Crystal & Space group & System & Theory & 4ph share of the total scattering rate of heat-carrying phonons at 300 K (HSE06 phonon BTE) [%] & Phonon MFP at 50% of cumulative κ$_L$ at 300 K from the HSE06 Boltzmann transport equation [nm] \\
\hline
triclinic copper(II) hexafluorosilicate (CuSiF$_6$) & P$\bar{1}$ & temperature: 300 & HSE06 hybrid DFT & 24.2 & 9.6 \\